HSE gives a (11-20)-oriented surface of Co3PtNi2 (space group P3m1, #156) (6.4 Å film) (remark: doubtful: the run may have ended in a false, metastable or unconverged electronic or spin state) a density of states within about 0.2 eV of the Fermi level of 0.177 states/eV per atom and a spin polarisation near the Fermi level of 27.20 %. GGA-PBEsol predicts that the (10-11) surface of Ta3Nb4Co6 (space group R-3m) (8.4 Å film) has a density of states within about 0.2 eV of the Fermi level of 1.313 states/eV per atom. r²SCAN gives TaGa2Al (space group I4/mmm) a density of states within about 0.2 eV of the Fermi level of 0.154 states/eV per atom and a mean Fermi velocity of 3.465 10⁵ m/s. GGA-PBEsol gives a (010)-oriented surface of Sr2CaGa2Ge2 (space group Immm, #71) (9.2 Å film) a density of states within about 0.2 eV of the Fermi level of 0.559 states/eV per atom.